DFT results

Crystal	Symmetry	System	experiment	Functional	Remark	Result
Ga<sub>3</sub>Al<sub>2</sub>As<sub>5</sub>	R3m	-	-	PBEsol	-	formation enthalpy -0.36 eV atom⁻¹
Al<sub>2</sub>PSb	P3m1	-	-	r2SCAN	-	lattice parameter along the a axis 4.102 Å; cell parameter along the c axis 6.787 Å
Fe<sub>2</sub>Co<sub>2</sub>PdPtNi<sub>2</sub>	R3m	-	-	PBE	-	density of electronic states g(E) within roughly 0.4 eV on either side of the Fermi level 1.241 states/eV per atom; spin polarization ratio near the Fermi energy -66.00 %; maximum atom-resolved spin moment 2.811 Bohr magnetons
NbHfSe<sub>2</sub>Te<sub>2</sub>	P2/m	nanosheet, 1 ML	-	rev-vdW-DF2	-	electron work function 4.89 eV
RbO3Br	R3m	-	-	WC	-	cell volume per atom 16.9 Å3/atom
Ga4Se3S	P3m1	neutral Se vacancy (site 1 of 3), 32-atom cell	-	r²SCAN+D3(BJ)	-	mean outward NN displacement Δr around the defect -0.185 Å; maximum displacement of a host atom from its unrelaxed position 0.191 Å
rhombohedral tungsten disulfide	-	-	WS2 (hexagonal, P63/mmc): formation enthalpy -259.4 kJ/mol (298 K)	vdW-DF-cx	-	formation enthalpy -0.98 eV atom⁻¹
Sn<sub>6</sub>C<sub>5</sub>Ge	P3m1	N-on-C substitution (site 5 of 5), sublattice concentration 1/15	-	r²SCAN+rVV10	-	lattice parameter along the a axis 3.643 Å; cell parameter along the c axis 18.46 Å; average nearest-neighbor distance at the 4-coordinate dopant site 2.223 Å; atomic volume change ΔΩ/Ω<sub>0</sub> 0.272 %
TiMoN	I-4m2	-	-	MACE-MPA-0 (machine-learned potential)	-	cell volume per atom 12.2 Å3/atom
ZnPS<sub>3</sub>	C2/m	nanosheet, 2 ML	-	r²SCAN+D3(BJ)	-	ionization energy 6.30 eV
SiSeS	I2<sub>1</sub>2<sub>1</sub>2<sub>1</sub>	-	-	PBE	-	cell volume per atom 25.4 Å3/atom
ZnSn<sub>3</sub>O<sub>4</sub>	I4mm	-	-	r²SCAN+D3(BJ)	-	lattice parameter along the a axis 5.367 Å; cell parameter along the c axis 9.287 Å; density 6.028 g/cm³; ⟨d<sub>NN</sub>⟩ 2.075 Å; avg. interlayer spacing 4.643 Å
(0001)-oriented Mn<sub>3</sub>Ir surface	P6<sub>3</sub>/mmc	8.0 Å thick film	-	PBEsol	doubtful	electron work function 5.11 eV
(001)-oriented NaCl-type barium selenide surface	-	6.7 Å thick film	-	PBE+D3	doubtful: it includes the strain energy of another functional's geometry	E<sub>surf</sub> 0.39 J/m²
BST50 (BaSrTi<sub>2</sub>O<sub>6</sub>)	P4mm	Zr-on-Ti substitution (6-fold site), sublattice concentration 1/6	Ba0.5Sr0.5TiO3 (alloy, Pm-3m): optical gap 3.2 eV (film, spin-coated at 8000 rpm on Si, annealed at 850 C, Tauc plot from reflectance)	r²SCAN+rVV10	-	calculated width of the largest electronic gap close to E<sub>F</sub> 2.252 eV; calculated E<sub>LUMO</sub> − E<sub>HOMO</sub> 2.252 eV
CdHg<sub>2</sub>Te<sub>3</sub>	P3m1	As-on-Te substitution (next to 1 Cd and 3 Hg), sublattice concentration 1/12	-	PET-OMat-S (machine-learned potential)	-	substitution energy E<sub>sub</sub> 0.90 eV